We ran LDA on MnFe₄Ni (010) (space group Amm2) (film thickness 7.1 Å) and found that its density of states within about 0.2 eV of the Fermi level is 1.404 states/eV per atom, its spin polarisation near the Fermi level is -21.29 % and its largest spin moment on one atom is 3.886 μB. When the (11-20) surface of Ba2PtGa (space group R3m) (9.0 Å film) is calculated with r²SCAN+D3(BJ)-ATM, the density of states within about 0.2 eV of the Fermi level is 0.763 states/eV per atom. We ran PBEsol on ZrTi₃Ge₂ (space group I4mm) and found that its density of states within about 0.2 eV of the Fermi level is 0.925 states/eV per atom, its shear modulus (Hill average) is 62.75 GPa, its Young's modulus (Hill average) is 163.0 GPa, its elastic constant C11 is 176.9 GPa, its elastic constant C12 is 131.2 GPa and its elastic constant C13 is 80.27 GPa. We ran r²SCAN+rVV10 on La₂NiAgZn (space group P2₁/m) and found that its density of states within about 0.2 eV of the Fermi level is 0.756 states/eV per atom. When a (001)-oriented slab of HfCoAl₂ (around 13 Å in thickness, indices relative to the ordered structure's axes, outermost Al exchanged for Ga) is calculated with PBEsol, the density of states within about 0.2 eV of the Fermi level is 0.481 states/eV per atom. We ran HSEsol on MoNiP (001) (space group Pnma) (film thickness 10.4 Å) and found that its density of states within about 0.2 eV of the Fermi level is 0.393 states/eV per atom. We ran r2SCAN on YPd₂Si (112̄0) (space group P6₃/mmc) (film thickness 10.6 Å) and found that its density of states within about 0.2 eV of the Fermi level is 0.547 states/eV per atom. When MgRuNiGa (110) (space group F4̄3m) (film thickness 4.2 Å) is calculated with HISS, the density of states within about 0.2 eV of the Fermi level is 0.574 states/eV per atom.